We ran HSE06 on r²SCAN geometries on an O atom (bonded to 1 Ga and 2 Zn; to 1 Ga and 3 Zn without the defect; 2.57 Å from the defect) at an O vacancy (charge +2; the missing O was bonded to 2 In and 1 Ga; nearest metals In at 2.5 Å, Ga at 3.0 Å, In at 3.0 Å, Zn at 3.1 Å and In at 3.3 Å) in low-density a-InGaZnO4 (ρ = 5.53 g/cm³) (remark: such values missed their lab check; a learned potential made the glass) and found that its ¹⁷O quadrupolar coupling constant C_Q is 5.30 MHz.
When an O atom (bonded to 2 In and 1 Ga; 2.12 Å from the defect) at interstitial H (charge +1; as a hydroxyl; nearest metals Ga at 2.5 Å, In at 2.7 Å, Ga at 2.9 Å, Ga at 3.2 Å and In at 3.2 Å) in a-In-Ga-O (cation ratio In:Ga = 3:1) is calculated with LAK on r²SCAN geometries (remark: such values missed their lab check; a learned potential made the glass), the ¹⁷O quadrupolar coupling constant C_Q is 3.64 MHz.
When an O atom (bonded to 4 In at 2.15 to 2.21 Å) in non-crystalline In–Ga–Zn oxide with [In]:[Ga]:[Zn] = 10:1:1 (defect-free, quenched sample 4) is calculated with r²SCAN with semicore states (remark: such values missed their lab check; a learned potential made the glass; the sign means little, as η is near 1), the ¹⁷O quadrupolar coupling constant C_Q is -1.05 MHz.
We ran LAK on r²SCAN geometries on an O atom (bonded to 2 In and 1 Ga; 2.31 Å from the defect) at an O vacancy (charge +2; the missing O was bonded to 2 In, 1 Ga and 1 Zn; nearest metals In at 2.2 Å, Ga at 2.3 Å, In at 2.3 Å, Zn at 2.9 Å and Zn at 3.4 Å) in non-crystalline In–Ga–Zn oxide with [In]:[Ga]:[Zn] = 2:1:3 (remark: such values missed their lab check; a learned potential made the glass; includes a lasting rearrangement of the glass) and found that its ¹⁷O quadrupolar coupling constant C_Q is 4.00 MHz.